Simulation summary

When a Cl atom (in Cl3Zr; bonded to Zr; one of 3 alike) of reacted ZrCl4 (split into Cl3Zr (on O) and Cl (on Si)) on amorphous SiO2 with 4.1 Si-CH3 per nm² (coverage 0.69 per nm²) is calculated with PBEsol ΔSCF on r²SCAN+rVV10 geometries (remark: its lab check passed, but had no case like this; one small patch, and a learned potential made the glass; other products may be lower), the Cl 2p3/2 XPS peak position on a binding-energy scale zeroed at the adsorbate-free surface's vacuum level and calibrated with one measured line is 204.52 eV.